With DFT-r2SCAN, we obtain for AlIn3Ga4P6Sb2 (space group Pm) a formation energy referenced to the R3m phases of In$_2$Ga$_2$P$_3$Sb and Al$_2$Ga$_2$P$_3$Sb of 1.681 meV per atom.
With DFT-HSE06, we obtain for BaSrNCl (space group R3m) a ΔE$_f$ of -1.44 eV atom⁻¹.
With DFT-PBEsol, we obtain for Ca1 N1 O2 Ta1 (space group Pmc2$_1$) a Hill-averaged shear modulus G$_H$ of 88.54 GPa, a Hill Young's modulus E$_H$ of 224.2 GPa, a ν$_H$ of 0.266, a polycrystalline P-wave velocity of 6.256 km s⁻¹, a shear sound speed (polycrystalline) of 3.530 km s⁻¹ and a Θ$_D$ (elastic) of 504.0 K.
Calculations on a neutral Zn monovacancy (V$_\text{Zn}$) (site 2 of 2) in Pd2 Sr1 Zn1 (space group C2/m) (supercell size: 36 atoms) with DFT-PBEsol yield an electronic DOS in a window of about ±0.4 eV centered on the Fermi energy of 0.351 states/eV per atom.
With PET-OMat-S (machine-learned potential), we obtain for Ca1 Ge2 La1 Pd4 (space group P$\bar{6}$m2) a mean atomic volume of 20.4 Å³ per atom.
Calculations on LaPd4AlIn (space group I-4m2) with rSCAN (remark: doubtful: it includes the strain energy of another functional's geometry) yield a formation energy referenced to the I4/mmm phases of LaPd$_4$In$_2$ and LaPd$_4$Al$_2$ of 14.5 meV per atom.
With DFT-r2SCAN, we obtain for F6 Mo1 Zn1(11$\bar{2}$0) (space group R$\bar{3}$) (13.0 Å thick) an E$_{vac}$ − E$_{VBM}$ of 6.18 eV.
Calculations on a free-standing 2D crystal of Mg1 O6 Si2 Sn1 (space group R3) (layer count 1) with r2SCAN-L (remark: doubtful: it includes the strain energy of another functional's geometry) yield a ΔE$_f$ of -2.38 eV atom⁻¹.
With DFT-r2SCAN, we obtain for Ge3 Ni4 Pd4 Sn1 (space group Fmm2) an average distance from Ge to its 9 nearest neighbors of 2.522 Å.
Calculations on S at the O position (S$_\text{O}$) in Cu2 Ge1 O4 (space group C2/c) (1 out of 16) with PBEsol0 yield a calculated maximum gap around the Fermi energy of 3.045 eV, a calculated energy gap between occupied and unoccupied states of 3.045 eV, a net spin magnetic moment per cell of 0.000 μB and a highest spin moment of any atom of 0.756 μB.
With BEEF-vdW, we obtain for the (010) surface of PbCdSnTe3 (space group Imm2) (12.6 Å film) (remark: doubtful: it includes the strain energy of another functional's geometry) a surface energy γ of 0.20 J/m^2.
With r2SCAN+D3(BJ)-ATM, we obtain for C2 Ga2 Ta1 V3(11$\bar{2}$0) (space group P3m1) (5.9 Å thick) a calculated VBM–CBM gap of 0.00 eV.
With DFT-r2SCAN, we obtain for a neutral In-on-vanadium antisite defect (In$_\text{V}$) (3-fold site) in C2 In1 V3 (space group P6$_3$/mmc) (supercell size: 48 atoms) a mean outward displacement of first-shell atoms from the defect site of 0.109 Å and a maximum host-atom displacement of 0.172 Å.
Calculations on Ge5 Sn3 (space group P$\bar{4}$m2) with DFT-PBEsol yield an electronic DOS in a window of about ±0.4 eV centered on the Fermi energy of 0.094 states/eV per atom.
Calculations on a neutral N monovacancy (V$_\text{N}$) (site 2 of 2) in N1 Ta1 W1 (space group P31m) (supercell size: 27 atoms) with HSE12s yield an electronic DOS in a window of about ±0.4 eV centered on the Fermi energy of 0.414 states/eV per atom.
Calculations on In1 O1 Ti3 (space group Cmcm) with DFT-PBEsol yield an electronic DOS in a window of about ±0.4 eV centered on the Fermi energy of 0.653 states/eV per atom.